Calculated properties

compound & symmetry & system & method & calculated band gap [eV] \\
\hline
monoclinic ordered CdS$_{0.6}$Se$_{0.4}$ & Cm & (010) facet, d$_{slab}$ = 8.4 Å & DFT (r2SCAN) & 1.95 \\
Hf2NiAg3 & P4mm & (110) surface, 9.7 Å film & hybrid DFT (HSE06) & 0.00 \\
WMo2S5Te & Cm & sheet, 1 layer & r²SCAN+D3(BJ) & 1.65 \\
TiAu2Zn2 & Cmcm & - & hybrid DFT (HSE06) & 0.00 \\